We ran r²SCAN+rVV10 on the reaction Zr-O + HBr → Zr-Br + H-O of one molecule with one Zr-O bond in amorphous-phase Zr2Al2O7 (at one 2.17 Å bond picked for a low transition state and for a low product, with the attacked Zr bonded to 7 O, and the leaving O to 1 Al and 2 Zr at angles of 99° and 138° to the bond, in the product) (remark: a learned potential made the glass; other bonds change too; the molecule falls apart with no barrier; the attacked bond doesn't fully break) and found that its distance from the attacked Zr to the leaving O is 2.32 Å, its distance from the attacked Zr to the molecule's Br is 2.80 Å, its distance from the molecule's Br to the transferred H is 2.97 Å and its distance from the leaving O to the transferred H is 0.98 Å. We ran r²SCAN ΔSCF on r²SCAN+rVV10 geometries on a surface Ti atom (bonded to 5 O, and to O of the adsorbate; 1.5 Å below the adsorbate-free surface's top heavy atom) beside the adsorbed product of the step O-Ti(OEt)3* + H2O → O-Ti(OH)(OEt)2* + EtOH (earlier: Ti(OEt)4 monomer binds at O-H and loses OEt as EtOH) on OH-terminated anatase TiO2(001) (4.7 terminal OH nm⁻²) (adsorbate coverage of 0.78 per nm²) (remark: its lab check passed, but had no case like this; the real surface's full reconstruction is left out; its calibration, in a metal, may not carry over; the product may have lower forms; less sure for a transition metal in a compound) and found that its core-level Ti 2p3/2 binding energy (from the vacuum level of the adsorbate-free surface, calibrated to one measured line) is 463.36 eV. We ran r²SCAN+rVV10 on polar orthorhombic (Pca21) Hf0.5Zr0.5O2 with Ti on 12.5% of the cation sites ((111) film at 0% biaxial strain, one quasi-random Hf14Zr14Ti4O64 cell, uniform polarization reversal with the polar and spacer layers swapping roles) (remark: another path to the same state is lower) and found that its volume per cation site (at the transition state) is 34.35 Å³ and its calculated band gap (at the transition state) is 3.69 eV. We ran r2SCAN on O_Sb in GaSb (total spin moment of 0 μB in the +1 charge state and 1 μB in the 0 charge state) (remark: one charge is never the lowest (negative U)) and found that its mass-weighted displacement ΔQ between the charge states (+1/0) is 5.30 amu^½ Å and its largest displacement of an atom between the charge states (+1/0) is 0.57 Å. We ran r2SCAN on a Zn atom (neighbours O at 1.91, 1.95 and 1.99 Å; H at 1.71 Å; nearest metal Zn at 2.82 Å; 1.71 Å from the defect) at an O vacancy holding two H (charge 0; as two H on metals; the missing O was bonded to 4 Zn; nearest metals Zn at 1.7 Å, Zn at 2.0 Å, Zn at 2.1 Å, Zn at 2.6 Å and In at 3.1 Å) in amorphous In-Zn oxide (In:Zn = 1:5) (remark: not checked against measurements; a learned potential made the glass; with the core hole its sign may differ) and found that its initial-state Zn 1s binding-energy shift (relative to its element's mean in the defect-free film) is 0.48 eV and its initial-state Zn 1s binding-energy shift (relative to the same atom without the defect) is 0.59 eV. We ran r2SCAN on a free-standing 1.6 nm diameter [2-1-10] nanowire of Al3Ir [P63/mmc, no. 194] (56-atom Al42Ir14 repeat unit) (remark: this method missed its lab check on elements' work functions; partly reconstructed from the ideal cut) and found that its work function is 4.11 eV. When diffusion of interstitial F in Zr [P63/mmc, no. 194] (at the top of the highest barrier on the 3D diffusion pathway, 4 Zr neighboring F) is calculated with r2SCAN (remark: rough, from a coarse k-mesh), the relaxation volume is 11.5 Å³. When an O atom (neighbours Ga at 1.82 Å (which has 4 O), Ga at 1.83 Å (3 O), Zn at 2.08 Å (4 O); 2.69 Å from the defect) at an O vacancy holding one H (charge +1; as H on metal; the missing O was bonded to 2 Ga and 1 Zn; nearest metals Ga at 1.8 Å, Ga at 1.8 Å, Zn at 2.6 Å, Zn at 3.2 Å and Ga at 3.4 Å) in amorphous In-Ga-Zn oxide (In:Ga:Zn = 1:3:6) is calculated with HSE06 on r²SCAN geometries (remark: such values missed their lab check; a learned potential made the glass), the quadrupole coupling C_Q of ¹⁷O is 6.11 MHz and the field-gradient asymmetry η is 0.59. When one Mo atom on a free-standing pristine SnS2 monolayer with the octahedral 1T structure is calculated with RPBE on r²SCAN+rVV10 geometries (remark: not checked against measurements; assumes that the spin changes freely; a lower state that displaces an atom of the sheet isn't counted), the barrier to pass through the sheet from its deepest site is 2.11 eV. When the reaction SH* → S* + H* (decomposition of an adsorbed fragment; the group's H moves to a surface Ge atom that is bonded to its site, and its S atom bonds to a surface Ge atom that is two bonds from its site) at neighbouring atoms of two dimers in one row (Ge-SH and Ge-H) on otherwise clean Ge(001)-2×1 (2.56 nm² cell) is calculated with r²SCAN+rVV10 (remark: a state with two lone dangling bonds may have a lower, spin-polarized form), the zero-point correction to the reaction energy is 0.00 eV. We ran HSE06 on r²SCAN geometries on an O atom (neighbours In at 2.06 Å (which has 4 O), In at 2.07 Å (4 O), In at 2.17 Å (6 O); 2.48 Å from the defect) at an O vacancy (charge +2; the missing O was bonded to 3 In; nearest metals In at 2.1 Å, In at 2.2 Å, In at 2.4 Å, Ga at 3.2 Å and In at 3.3 Å) in InGaZnO4 with an amorphous structure (remark: such values missed their lab check; a learned potential made the glass) and found that its quadrupole coupling C_Q of ¹⁷O is 7.10 MHz and its field-gradient asymmetry η is 0.21. When the O_C–O_C center in 4H-SiC (4H polytype, -1 charge state, C1 symmetry) is calculated with HSE06 at r²SCAN's lattice, the bond length O-Si (the shortest at the defect) is 1.669 Å and the mean distance from O to 2 Si neighbours (for the defect's O with the longer distance to its nearest Si) is 1.769 Å. When the band of the antisymmetric C-H stretch of CH3 bonded to Ru and Si (2 modes per cell) at the reacting site before the step SiMe3* → SiMe2* + Me* (earlier: SiMe3(NMe2) dissociates at its bond to NMe2) on adsorbate-free Ru(0001) (cell covering 1.0 square nanometres) is calculated with rev-vdW-DF2 (remark: not checked against measurements), the infrared intensity (per cell, field normal to the surface) is 0.0 km/mol. We ran DD-r²SCAN on Al on Zr's site next to La on Zr's site in HfZrO4 [Pc] (an ordered alloy, in its lowest form at each charge) (remark: not checked against measurements) and found that its relaxation volume (charge -2, Fermi level at the valence band top) is 9.1 Å³, its relaxation volume (charge -2, Fermi level at the conduction band bottom) is 4.8 Å³, its slope of the formation energy with tensile biaxial strain in the (001) plane (charge -2, Fermi level at the valence band top) is -146 meV/% and its slope of the formation energy with tensile strain under uniaxial stress along [100] (charge -2, Fermi level at the valence band top) is 4 meV/%. When the C_Si–F complex near the interface between SiO2 and the polar faces of 4H-SiC (5.8 Å into the 4H-SiC from its (0001) silicon-face interface with SiO2 (interface 1)) is calculated with TASK (remark: one site in one model; the same calculation in HSE06 missed its lab check), the transition level above valence band of 4H-SiC (+1/-1) is 1.51 eV. We ran LDA on r²SCAN+rVV10 geometries on a shorted parallel-plate capacitor made of (0001)-oriented WZ Al0.67Sc0.33N and (111)-oriented, titanium-terminated TiN electrodes (8 cation planes, ordered alloy, zigzag minority-cation chains, rock-salt TiN matched to film, abrupt, single domain, Ta-for-metal swap in the first electrode plane at the top interface, polarized toward the top interface) (remark: not checked against measurements; the electrode is strained by up to 5.6%) and found that its out-of-plane electric field in the film (negative if it opposes the polarization) is 4.6 MV/cm. When C on O's site next to Sn on Hf's site in monoclinic HfO2 [P21/c] (charge +1, spin 1/2, on the O site with 3 Hf at a mean 2.08 Å, about C1 symmetry, nucleus: Sn with 5 O at 2.06 to 2.19 Å and 1 C at 2.14 Å, part of the defect, 2.14 Å from the atom with the most spin) is calculated with PBEsol on HSE06 geometries (remark: this charge is never the stable one), the net spin on the atom (in its Voronoi cell) is -0.005 electrons. When an In atom (bonded to 6 O; 2.77 Å from the defect) at interstitial H (charge +1; as a hydroxyl; nearest metals Zn at 2.5 Å, In at 2.7 Å, Zn at 2.7 Å, In at 2.8 Å and Ga at 3.1 Å) in amorphous multicomponent oxide with In, Ga and Zn cations in a mole ratio of 2:3:1 is calculated with r2SCAN (remark: not checked against measurements; a learned potential made the glass; includes a lasting rearrangement of the glass; without the cell's charged background, about 0.2 eV higher per unit of positive charge; with the core hole its sign may differ), the initial-state In 1s binding-energy shift (relative to its element's mean in the defect-free film) is 0.32 eV and the initial-state In 1s binding-energy shift (relative to the same atom without the defect) is 0.19 eV. We ran ωB97X-D3(BJ) on the transition state of the gas-phase ligand exchange Sb(N(CH3)2)3 + Si2H6 → SbH(N(CH3)2)2 + CH3N(CH3)SiH2SiH3 (on the singlet surface) and found that its Sb-N distance (breaking bond) is 2.16 Å, its Sb-N Mayer bond order (breaking bond) is 0.59, its Si-H distance (breaking bond) is 1.61 Å, its Si-H Mayer bond order (breaking bond) is 0.62, its Sb-H distance (forming bond) is 2.23 Å and its Sb-H Mayer bond order (forming bond) is 0.24. We ran r²SCAN+rVV10 on rev-vdW-DF2 geometries on an ordered monolayer of the carboxylic acid C13H26O2 (R-COOH → RCOO* + H*, R = dodecyl, H* on a surface anion) on bare monoclinic ZrO2(001) (3.73 molecules per nm², 1 per cell) (remark: not checked against measurements; the surface may rebuild to a lower form; includes a rearrangement of the surface) and found that its reaction energy per molecule (from the uncoated surface and the gas, negative if favourable) is -3.44 eV. When the homogeneous gas reaction in which RhH(CO)3 oxidatively adds Si2H6 to afford RhH(SiH3)2(CO)3 is calculated with r²SCAN-D4//ωB97X-D3(BJ) (remark: the same calculation in ωB97M-V missed its lab check on transition metals' reaction enthalpies), the reaction enthalpy at 298 K is -103.1 kJ/mol. When a bilayer of SnSSe (S-Sn-Se from the bottom) on HfSe2 in AbC AbC stacking (sites lettered from the bottom, anions in capitals, strained to a common lattice) is calculated with optB86b-vdW (remark: not checked against measurements), the valence band maximum relative to the vacuum above is -5.464 eV and the conduction band minimum relative to the vacuum above is -5.255 eV. When the reaction HCOOH* → HCOO* + H* on Ir(111) precovered with 3.9 CO per nm² (1.03 nm² cell) is calculated with RPBE//rev-vdW-DF2, the reverse activation barrier from the separately adsorbed products is 0.76 eV and the energy of the transition state less that on the clean surface, both relative to the gas is 0.37 eV. We ran LDA on PBEsol geometries on randomly placed interstitial N atoms in IrAl [Pm-3m, no. 221] (11.8 per 100 lattice sites, initial site selected by a machine-learning potential) (remark: the interstitials may not be on their most stable site; many interstitials left their starting site) and found that its density of states at the Fermi level is 0.23 states/(eV atom). When oxidation of the Si-C bond of Si(OH)2F-CH3 (model cluster, low-k organosilicate) by aqueous PAA (3 more waters included explicitly, 1 mol dm⁻³ etchant, oxidation proceeds stepwise) is calculated with B3LYP-D4/C-PCM (remark: this method missed its lab check; B3LYP-D4 and ωB97M-V disagree, so the saddle may be misplaced), the Gibbs energy rise at 25 °C (between the two points that set ωB97M-V's barrier) is 116.9 kJ/mol. We ran HSE06 on r²SCAN geometries on an O atom (bonded to 3 In and 1 Zn at 1.98 to 2.25 Å) in amorphous multicomponent oxide with In, Ga and Zn cations in a mole ratio of 5:1:6 (sample 7, generated by quenching, no defect introduced) (remark: such values missed their lab check; a learned potential made the glass) and found that its quadrupole coupling C_Q of ¹⁷O is 2.15 MHz. When C on Si's site next to interstitial Na in alpha-quartz SiO2 [P3221] (charge 0, spin 1/2, about C1 symmetry, nucleus: Si with 4 O at 1.60 to 1.65 Å, 2.65 Å from the atom with the most spin) is calculated with r²SCAN on HSE06 geometries, the net spin on the atom (in its Voronoi cell) is 0.004 electrons. When the intermediate in the aqueous oxidation of the Si-H bond of SiH2(CH3)-H (a cluster model of hydrogen-rich SiC or SiCO) by peracetic acid (3 further explicit waters, etchant at 1 mol/L, multistep oxidation; at this point: adduct) is calculated with ωB97M-V/SMD//B3LYP-D4, the Si-H Wiberg bond order (bond to the leaving group) is 0.88, the intrinsic atomic orbital charge on the central Si is 0.89 e, the intrinsic atomic orbital charge on the leaving H is -0.20 e and the Si-O Wiberg bond order (new bond) is 0.31. When a Zn atom (bonded to 4 O at 1.94 to 2.02 Å) in indium zinc oxide (amorphous, 1 In per 2 Zn) (sample 4, generated by quenching, no defect introduced) is calculated with r2SCAN (remark: such values missed their lab check; a learned potential made the glass), the quadrupole coupling C_Q of ⁶⁷Zn is 14.7 MHz and the field-gradient asymmetry η is 0.54. We ran rev-vdW-DF2//r²SCAN+rVV10 on the etch step H2O2(g) → H2O (near the surface, with no covalent bond to it) + O (on the site's own Ge and its neighbour Si), with the surface's Ge-Si (the named bond) parted (the first reaction of H2O2 near the Ge-Si dimer bond of (*Si)2(*SiH)GeH) on Si0.5Ge0.5(100)(2×1) with one H per dimer atom (near the site: one Si atom starts bonded to H at 1.49, Ge at 2.38, Ge at 2.39, Ge at 2.44 Å, 1.22 nm² cell) (remark: r2SCAN+rVV10 missed its lab check on barriers; another bond may react more easily; one random arrangement of the alloy) and found that its activation barrier (from the adsorbed state) is 0.50 eV, its transition-state energy (relative to the separated reactants) is 0.27 eV, its reverse barrier is 4.74 eV and its overall barrier (largest rise from any state to a later one) is 0.50 eV. We ran PBEsol on Cu diffusion along the Σ3(112)[1-10] symmetric tilt GB in fcc Rh (remark: the same calculation in r2SCAN missed its lab check) and found that its segregation energy from its most stable site in bulk Rh (negative if bound) is -0.17 eV. We ran HSE06 ΔSCF on HSE06+D3(BJ) geometries on an O atom (bonded to 3 Hf at 2.02 to 2.07 Å; 5.0 Å from the defect's centre; 4.8 Å into the amorphous HfO2 from the other interface) at an O vacancy (charge 0; 4.2 Å into the amorphous HfO2 from the interface) in a stack of 1L MoS2 covered by amorphous HfO2 (remark: atoms' shifts narrowly missed their lab check; one small model of the interface) and found that its core-level O 1s binding-energy shift (relative to the same atom without the defect) is 0.02 eV.